Compound & Symmetry & System & Theory & Remark & Result & experimental value \\
\hline
CrPS4 & C2/m & sheet, 2 layers & LDA & - & mean electron mass 1.10 m_e & - \\
Al3InP2Sb2 & Cm & (010) surface, 10.6 Å film & PBE+D3 & - & theoretical band gap 0.85 eV & - \\
monoclinic Al$_{6}$As$_{2}$PSb$_{3}$(010) slab & No. 8 & 6.2 Å film & PBEsol & - & mean distance to the nearest neighbour 2.480 Å; distance between the film's outermost nuclei 4.889 Å; shortest distance between two atoms 2.416 Å & - \\
rhombohedral C$_{2}$HfSi(11$\bar{2}$0) slab & No. 160 & 9.8 Å film & PBE0@PBE & - & electron affinity 2.32 eV & - \\
hexagonal BrMg$_{2}$P & No. 187 & - & PBEsol & - & mean electron mass 0.23 m_e & - \\
β-Ga$_{2}$O$_{3}$(100) slab & No. 12 & 6.0 Å film & PBE & doubtful: it includes the strain energy of another functional's geometry & surface energy 0.40 J/m2 & - \\
tetragonal Al$_{2}$C$_{2}$Fe$_{3}$Mo$_{3}$ & No. 115 & neutral $\mathrm{Al_{Mo}}$ center (site 1 of 2), 30-atom cell, from the pure elements & PET-OMat-S (machine-learned potential) & - & defect formation energy 0.17 eV & - \\
trigonal S$_{3}$Se$_{3}$Sn$_{2}$Ti & No. 156 & neutral $\mathrm{S_{Sn}}$ center (site 1 of 2), 36-atom cell, from the pure elements & PBEsol & doubtful: it includes the strain energy of another functional's geometry & defect formation energy 1.85 eV & - \\
rhombohedral NiSe$_{2}$Zn & No. 166 & $\mathrm{In_{Zn}}$ center, under -1.6% of biaxial strain in the (0001) plane ({111} on the underlying cubic axes), 1 in 7 & PBE & - & lattice constant a 3.573 Å; lattice constant c 18.90 Å; mean distance from the doped site to its 6 nearest neighbours 2.810 Å; change in volume per atom 1.778 % & - \\
monoclinic Al$_{2}$GaInO$_{6}$ & No. 8 & $\mathrm{Hg_{In}}$ center, 1 in 4 & PBEsol0 & - & theoretical widest gap near the Fermi level 2.494 eV; theoretical gap between filled and empty levels 1.605 eV; net spin moment of the cell 1 μB; largest spin moment on one atom 0.350 μB & - \\
WC-type MoP(11$\bar{2}$0) slab & - & 6.5 Å film & rev-vdW-DF2 & - & work function 4.88 eV & - \\
trigonal Au$_{2}$Cu & No. 164 & - & PBE & - & lattice constant a 2.897 Å; lattice constant c 6.706 Å & - \\
cubic AlN(110) slab & No. 216 & 9.3 Å film & HSE06@PBE & - & theoretical band gap 3.93 eV & bulk AlN (zinc blende, F-43m): band gap = 5.34 eV (indirect) \\
monoclinic Ni$_{3}$Sb$_{2}$Sn$_{2}$(001) slab & No. 12 & 15.3 Å film & PBEsol & - & work function 4.47 eV & - \\
Al4P3As & Pm & neutral As vacancy (site 1 of 2), 32-atom cell, from the pure elements & PBEsol & - & defect formation energy 3.89 eV & - \\
fcc Pt & - & neutral $\mathrm{H_{i}}$ center, 27-atom cell & PBE & doubtful: the result may have an error that comes from the set-up or the analysis & density of states within about 0.4 eV of the Fermi level 1.406 states/eV per atom & - \\